Computed values

- F (CN = 3) in HfO2 (t = 2 nm) on a SiO2 IL (tIL = 1.1 nm, dipole = +0.2 V): HSE06 trap levels in multiphonon rate equations with Poisson's equation log10 Vt shift (mV) -0.980